Simulation summary

## monoclinic Ag₂SiSe₃ in #9
PBEsol, with HSE06's band energies results
percentage of n-type resistivity due to acoustic-phonon scattering, rounded to the nearest 5%: 5 %
electron transport relaxation time τe: 45 fs
μe (best axis, full e–ph matrix elements): 390 cm²/(V s)
abs(S) at ne = 10¹⁸ cm⁻³ (same model): 290 μV K⁻¹
conduction-band density-of-states mass from the HSE06 band structure: 0.23 mₑ
electron weighted mobility μw (mobility × DOS mass^(3/2)): 37 cm²/(V s)

## tetragonal CuMg₂AlSe₄ in #82, carriers: electrons
PBEsol, with HSE06's band energies results
percentage of n-type resistivity due to acoustic-phonon scattering, rounded to the nearest 5%: 5 %
conduction-band density-of-states mass from the HSE06 band structure: 0.19 mₑ

## Cu2CdSiTe2S2 in C2
PBEsol, with HSE06's band energies results
percentage of n-type resistivity due to acoustic-phonon scattering, rounded to the nearest 5%: 5 %
electron transport relaxation time τe: 92 fs
μe (best axis, full e–ph matrix elements): 1000 cm²/(V s)
abs(S) at ne = 10¹⁸ cm⁻³ (same model): 250 μV K⁻¹
conduction-band density-of-states mass from the HSE06 band structure: 0.17 mₑ
electron weighted mobility μw (mobility × DOS mass^(3/2)): 63 cm²/(V s)

## BaCdOTe in P63mc
PBEsol, with HSE06's band energies results
percentage of n-type resistivity due to acoustic-phonon scattering, rounded to the nearest 5%: 5 %
electron transport relaxation time τe: 25 fs
μe (best axis, full e–ph matrix elements): 210 cm²/(V s)
abs(S) at ne = 10¹⁸ cm⁻³ (same model): 280 μV K⁻¹
conduction-band density-of-states mass from the HSE06 band structure: 0.23 mₑ
acoustic-phonon contribution to the hole resistivity, to the nearest 5%: 5 %

## zinc-blende cadmium monosulfide
PBEsol, with HSE06's band energies results
percentage of n-type resistivity due to acoustic-phonon scattering, rounded to the nearest 5%: 0.00 %
electron transport relaxation time τe: 48 fs
μe (best axis, full e–ph matrix elements): 470 cm²/(V s)
abs(S) at ne = 10¹⁸ cm⁻³ (same model): 230 μV K⁻¹
conduction-band density-of-states mass from the HSE06 band structure: 0.17 mₑ
electron weighted mobility μw (mobility × DOS mass^(3/2)): 33 cm²/(V s)

## tetragonal ordered Mg₀.₂₅Zn₀.₇₅Te in #121
PBEsol, with HSE06's band energies results
percentage of n-type resistivity due to acoustic-phonon scattering, rounded to the nearest 5%: 5 %
electron transport relaxation time τe: 70 fs
μe (best axis, full e–ph matrix elements): 860 cm²/(V s)
abs(S) at ne = 10¹⁸ cm⁻³ (same model): 220 μV K⁻¹
conduction-band density-of-states mass from the HSE06 band structure: 0.14 mₑ
ab-plane electron mobility μe for tetragonal, trigonal or hexagonal symmetry: 860 cm²/(V s)

## tetragonal ZnAl₂GeN₄ in #121
PBEsol, with HSE06's band energies results
percentage of n-type resistivity due to acoustic-phonon scattering, rounded to the nearest 5%: 15 %
electron transport relaxation time τe: 150 fs
μe (best axis, full e–ph matrix elements): 970 cm²/(V s)
abs(S) at ne = 10¹⁸ cm⁻³ (same model): 290 μV K⁻¹
conduction-band density-of-states mass from the HSE06 band structure: 0.29 mₑ
ab-plane electron mobility μe for tetragonal, trigonal or hexagonal symmetry: 970 cm²/(V s)

## tetragonal ordered ZnGe₀.₅Si₀.₅As₂ in #82, carriers: electrons
PBEsol, with HSE06's band energies results
percentage of n-type resistivity due to acoustic-phonon scattering, rounded to the nearest 5%: 5 %
conduction-band density-of-states mass from the HSE06 band structure: 0.32 mₑ